Simulation summary

We ran vdW-DF-C09 on As1 P1 Sb2 Sc4 in P2/m (remark: doubtful: it includes the strain energy of another functional's geometry) and found that its formation energy is -1.25 eV/atom.

When HCl3 in P21/m is calculated with r²SCAN+D3(BJ), the formation energy is -0.37 eV/atom.

We ran HSE on Mo2 Nb3 Ti2 in R-3m and found that its formation energy is -0.04 eV/atom.

When B3 titanium monocarbide is calculated with RPA@r²SCAN, the formation energy is -0.18 eV/atom. Measurements on TiC (NaCl type, Fm-3m) find a formation enthalpy of -184.1 kJ/mol (298 K).

When Ga2 Hf1 Hg1 in P4/mmm is calculated with MACE-MPA-0 (machine-learned potential), the formation energy is -0.23 eV/atom.

We ran MACE-MPA-0 (machine-learned potential) on Ba4TeSI2 in Imma and found that its formation energy is -1.70 eV/atom.

We ran r²SCAN on Zn2Ge2As3P in C2 and found that its formation energy is -0.24 eV/atom.

We ran r²SCAN+rVV10 on Hf2 Se8 Ti1 Zr1 in C2/m and found that its formation energy is -1.48 eV/atom.

When Cr1 O6 Re1 in P4/mmm is calculated with r²SCAN (remark: doubtful), the formation energy is -1.45 eV/atom.

When Hf1 In2 Mg1 O6 in R-3 is calculated with TPSS, the formation energy is -2.38 eV/atom.

When TiSn2PtS8 in Cm is calculated with rev-vdW-DF2, the formation energy is -0.71 eV/atom.

When Pb4SnSe2Te3 in R-3m is calculated with WC (remark: doubtful: it includes the strain energy of another functional's geometry), the formation energy is -0.45 eV/atom.

When Pb2 Se3 Si1 Te1 in P2<sub>1</sub>/m is calculated with GGA-PBEsol, the formation energy is -0.41 eV/atom.

We ran r²SCAN on Al1 Pd5 in P4/mmm and found that its formation energy is -0.40 eV/atom.

When SrNiPt3S5O3 in Cm is calculated with BLYP (remark: doubtful: it includes the strain energy of another functional's geometry), the formation energy is -0.66 eV/atom.

When Cd6 Pb2 S7 Se1 in P3m1 is calculated with DFT-LDA (remark: doubtful: it includes the strain energy of another functional's geometry), the formation energy is -0.54 eV/atom.

When Ba1 Er1 O8 P2 in P-3m1 is calculated with MACE-MPA-0 (machine-learned potential), the formation energy is -2.89 eV/atom.

We ran RPA@PBEsol on Ni3 Zn1 in I4/mmm (remark: doubtful: it includes the strain energy of another functional's geometry) and found that its formation energy is -0.11 eV/atom.

When Na4Cu2I5Cl in C2/m is calculated with SevenNet-l3i5 (machine-learned potential), the formation energy is -0.97 eV/atom.

We ran r²SCAN on Br3 K2 Tl1 in Immm and found that its formation energy is -1.74 eV/atom.

When Ag2 F14 Hf2 Zn1 in C2/m is calculated with SevenNet-l3i5 (machine-learned potential), the formation energy is -2.79 eV/atom.

We ran r²SCAN on Au2Ag6Sb in Immm and found that its formation energy is 0.00 eV/atom.

We ran GGA-PBEsol on Fe2 Hf1 O6 Sr1 in P-6m2 and found that its formation energy is -1.60 eV/atom.

We ran HSE on Co1 Mn1 in P4/mmm (remark: not the ground state; doubtful: it includes the strain energy of another functional's geometry) and found that its formation energy is 0.91 eV/atom.